Computed values

ZrAgGa₂ intermetallic (space group P4/mmm) | DFT (PBEsol) | C13: 88.14 GPa | C33: 178.8 GPa | C44: 68.49 GPa | ν (Hill average): 0.290 | polycrystalline longitudinal sound velocity: 4.865 km s⁻¹ | transverse elastic wave velocity in the polycrystal: 2.648 km s⁻¹
yttrium indium sulfide (YInS₂) (space group R3̄m) | DFT (PBEsol) | C13: 30.76 GPa | C33: 93.24 GPa | C44: 26.81 GPa | ν (Hill average): 0.260 | polycrystalline longitudinal sound velocity: 4.325 km s⁻¹ | transverse elastic wave velocity in the polycrystal: 2.465 km s⁻¹